Computed values

r2SCAN predicts that Hf substituting for Ti in Ti2RuAu [#123] (on 1 of 16 sublattice sites) has a lattice constant a of 3.065 Å, a lattice constant c of 6.772 Å, a mean distance from the doped site to its 13 nearest neighbours of 2.931 Å and a change in volume per atom of 1.071 %.
PBEsol gives Ba3In4Ge2 [#12] a lattice constant a of 12.34 Å, a lattice constant b of 4.757 Å and a lattice constant c of 9.653 Å.
HSE06 gives Fr5AuBr4 [I4/mmm] a lattice constant a of 5.307 Å, a lattice constant c of 37.53 Å, a density of 5.126 g/cm³, a mean distance to the nearest neighbour of 3.749 Å and a shortest distance between two atoms of 3.747 Å.
r2SCAN+D3(BJ) predicts that CdCl2-type CdBr2 [#166] has a lattice constant a of 3.992 Å, a lattice constant c of 18.87 Å, a density of 5.208 g/cm³, a mean distance to the nearest neighbour of 2.787 Å and a mean spacing of the layers of 6.289 Å. In experiments on it, a = 3.95 Å and the density is 5.19 g/cm³ (298 K).
r2SCAN predicts that MnPdP [#157] has a lattice constant a of 6.153 Å and a lattice constant c of 3.723 Å.
r2SCAN+D3(BJ) predicts that Li substituting for Sn (3-fold site) in Sn3O4 [P21/c] (16.7% Li) has a lattice constant a of 7.602 Å, a lattice constant b of 4.895 Å, a lattice constant c of 5.766 Å, a mean distance from the doped site to its 3 nearest neighbours of 1.870 Å and a change in volume per atom of -5.798 %.
PBEsol gives Hf substituting for Nb (8-fold site) in Nb6Fe7 [#166] (doped with 4.17% hafnium) a lattice constant a of 4.806 Å, a lattice constant c of 26.40 Å, a mean distance from the doped site to its 8 nearest neighbours of 2.692 Å and a change in volume per atom of 0.356 %.
r2SCAN predicts that a two-dimensional crystal of As2Se3 has a lattice constant a of 3.731 Å, a lattice constant b of 9.715 Å and a height between the outermost atoms of 5.937 Å.
r2SCAN gives Si substituting for Al in Rb2LiAlF6 [#164] (on 1 of 6 sublattice sites) a lattice constant a of 5.962 Å, a lattice constant c of 4.957 Å, a mean distance from the doped site to its 6 nearest neighbours of 1.708 Å and a change in volume per atom of 4.658 %.
PBEsol gives HoB12 [#225] a lattice constant a of 7.432 Å, a density of 4.767 g/cm³, a mean distance to the nearest neighbour of 1.786 Å and a shortest distance between two atoms of 1.705 Å. When HoB12 (Fm-3m) is measured, a = 7.492 Å (cubic dodecaboride) and the density is 4.67 g/cm³ (cubic, theoretical density).
r2SCAN predicts that Cl substituting for O in karelianite (V2O3) (on 1 of 24 sublattice sites) (remark: doubtful) has a lattice constant a of 5.012 Å, a lattice constant c of 14.16 Å, a mean distance from the doped site to its 4 nearest neighbours of 2.296 Å and a change in volume per atom of 2.391 %.
r2SCAN predicts that Ga substituting for Ge (site 3 of 3) in LiCo6Ge6 [#162] (on 1 of 18 sublattice sites) has a lattice constant a of 5.006 Å, a lattice constant c of 7.561 Å, a mean distance from the doped site to its 8 nearest neighbours of 2.592 Å and a change in volume per atom of 0.061 %.
r2SCAN predicts that W substituting for Ag in AgBC4N4 [#215] (on 1 of 4 sublattice sites) has a lattice constant a of 5.660 Å, a mean distance from the doped site to its 4 nearest neighbours of 1.948 Å and a change in volume per atom of -4.296 %.
r2SCAN gives Mo substituting for Mn in TiW2Mn [#129] (doped with 25% molybdenum) a lattice constant a of 4.376 Å, a lattice constant c of 6.219 Å, a mean distance from the doped site to its 8 nearest neighbours of 2.667 Å and a change in volume per atom of 2.085 %.
r2SCAN gives Ga substituting for Sb (site 1 of 2) in MnCoSb [#225] (on 1 of 8 sublattice sites) a lattice constant a of 11.59 Å, a mean distance from the doped site to its 10 nearest neighbours of 2.718 Å and a change in volume per atom of -2.093 %.
r2SCAN gives Pt substituting for Au (next to 10 Au and 2 Cr) in CrAu8 [I4/mmm] (1 in 24) a lattice constant a of 8.697 Å, a lattice constant c of 4.099 Å, a mean distance from the doped site to its 12 nearest neighbours of 2.879 Å and a change in volume per atom of -0.650 %.